First-principles data

Crystal  Case  Theory  Remark  Result
model native oxide of Mo: a-MoO3, 4.1 OH nm⁻²  bis(ethylcyclopentadienyl)ruthenium adsorbed on a full inhibitor layer of ethanol (bound by EtOH + OH* → C2H5O* + H2O; 3.4 per nm²), less one molecule per cell,, slab cell with a surface area of 1.46 nm²  transition-state theory on optB88-vdW//r²SCAN+rVV10  not checked against measurements; one patch of a glass that a learned potential made; the adsorbed precursor is ionized, so this holds only at about one per cell; with estimated vibrations  Arrhenius E_a for molecular desorption at 250 °C 1.22 eV; log10 k_des (k_des in s⁻¹) for desorption of the intact molecule at 150 °C 3.7; log10 k_des (k_des in s⁻¹) for desorption of the intact molecule at 250 °C 6.5; log10 k_des (k_des in s⁻¹) for desorption of the intact molecule at 350 °C 8.3
clean C54-TiSi2(001) surface  tetrakis(dimethylamido)hafnium adsorbed on a full inhibitor layer of acetic acid (bound by AcOH → C2H3O2* + H*; 3.2 per nm²), less one molecule per cell,, slab cell with a surface area of 1.57 nm²  transition-state theory on optB88-vdW//r²SCAN+rVV10  not checked against measurements; the slab has a lower form; with estimated vibrations  Arrhenius E_a for molecular desorption at 250 °C 2.21 eV; log10 k_des (k_des in s⁻¹) for desorption of the intact molecule at 150 °C -2.2; log10 k_des (k_des in s⁻¹) for desorption of the intact molecule at 250 °C 2.8; log10 k_des (k_des in s⁻¹) for desorption of the intact molecule at 350 °C 6.3
bare Mo(110)  bis(cyclopentadienyl)dimethylhafnium adsorbed, 1.12 nm² cell  transition-state theory on r²SCAN+rVV10  the adsorbed molecule has a nearly broken bond  Arrhenius E_a for molecular desorption at 250 °C 2.29 eV; log10 of the pre-exponential factor for molecular desorption in s⁻¹ at 250 °C 19.7; log10 k_des (k_des in s⁻¹) for desorption of the intact molecule at 150 °C -7.6; log10 k_des (k_des in s⁻¹) for desorption of the intact molecule at 250 °C -2.4; log10 k_des (k_des in s⁻¹) for desorption of the intact molecule at 350 °C 1.2; log10 k_des (k_des in s⁻¹) for desorption of the intact molecule at 450 °C 3.7
hydroxylated monoclinic HfO2(-111), with 2.3 terminal OH and 2.3 bridging OH per nm²  butanethiol adsorbed, 1.31 nm² cell  transition-state theory on optB88-vdW//r²SCAN+rVV10  not checked against measurements  Arrhenius E_a for molecular desorption at 250 °C 1.15 eV; log10 k_des (k_des in s⁻¹) for desorption of the intact molecule at 150 °C 4.2; log10 k_des (k_des in s⁻¹) for desorption of the intact molecule at 250 °C 6.9; log10 k_des (k_des in s⁻¹) for desorption of the intact molecule at 350 °C 8.6; log10 k_des (k_des in s⁻¹) for desorption of the intact molecule at 450 °C 9.9
methylated amorphous SiO2 (a model of SiOCH), with 2.8 Si-CH3 and 1.4 OH per nm², carrying the product of O-H* + Ru(EtCp)(NC4H4) → O-Ru(EtCp)* + pyrrole  H2 adsorbed, slab cell with a surface area of 1.45 nm²  transition-state theory on optB88-vdW//r²SCAN+rVV10  not checked against measurements; one patch of a glass that a learned potential made; the reference surface relaxed to a lower form; the slab may have a lower form  Arrhenius E_a for molecular desorption at 250 °C 0.38 eV; log10 k_des (k_des in s⁻¹) for desorption of the intact molecule at 150 °C 10.8; log10 k_des (k_des in s⁻¹) for desorption of the intact molecule at 250 °C 11.6; log10 k_des (k_des in s⁻¹) for desorption of the intact molecule at 350 °C 12.2; log10 k_des (k_des in s⁻¹) for desorption of the intact molecule at 450 °C 12.6
hexagonal La2O3(0001) surface with a hydroxyl density of 10.0 OH/nm²  MoCl5 adsorbed on a full inhibitor layer of aniline (bound by aniline + OH* → C6H6N* + H2O; 3.3 per nm²), slab cell with a surface area of 1.20 nm²  transition-state theory on optB88-vdW//r²SCAN+rVV10  not checked against measurements; the adsorbed precursor is ionized, so this holds only at about one per cell; the slab has a lower form; the surface has many forms, and lower ones may exist; with estimated vibrations  Arrhenius E_a for molecular desorption at 400 °C 0.95 eV; log10 k_des (k_des in s⁻¹) for desorption of the intact molecule at 250 °C 7.4; log10 k_des (k_des in s⁻¹) for desorption of the intact molecule at 400 °C 9.4; log10 k_des (k_des in s⁻¹) for desorption of the intact molecule at 550 °C 10.7
amorphous Al2O3 surface with an OH density of 7.2 nm⁻²  MoO2Cl2 adsorbed on a full inhibitor layer of butylsilane (bound by SiH3(nBu) + H* → SiC4H11* + H2; 2.7 per nm²), less one molecule per cell,, slab cell with a surface area of 1.11 nm²  transition-state theory on HSE06-D3(BJ)//r²SCAN+rVV10  not checked against measurements; one patch of a glass that a learned potential made; the slab has a lower form; with estimated vibrations  Arrhenius E_a for molecular desorption at 400 °C 0.92 eV; log10 k_des (k_des in s⁻¹) for desorption of the intact molecule at 250 °C 9.4; log10 k_des (k_des in s⁻¹) for desorption of the intact molecule at 400 °C 11.4; log10 k_des (k_des in s⁻¹) for desorption of the intact molecule at 550 °C 12.6
clean Ru(0001)  bis(cyclopentadienyl)nickel adsorbed on a full inhibitor layer of aniline (bound by aniline → C6H6N* + ½ H2; 1.9 per nm²), less one molecule per cell,, slab cell with a surface area of 1.57 nm²  transition-state theory on rev-vdW-DF2//r²SCAN+rVV10  not checked against measurements; with estimated vibrations  Arrhenius E_a for molecular desorption at 250 °C 3.39 eV; log10 k_des (k_des in s⁻¹) for desorption of the intact molecule at 150 °C -20.9; log10 k_des (k_des in s⁻¹) for desorption of the intact molecule at 250 °C -13.1; log10 k_des (k_des in s⁻¹) for desorption of the intact molecule at 350 °C -7.9